Computed values

| crystal | space group | system | functional | remark | substitutional energy [eV] |
|---|---|---|---|---|---|
| hexagonal LiO | P63/mmc | W substitutional on Li (site 2 of 2), 1/16 substitution | LDA | doubtful: it includes the strain energy of another functional's geometry | -6.5 |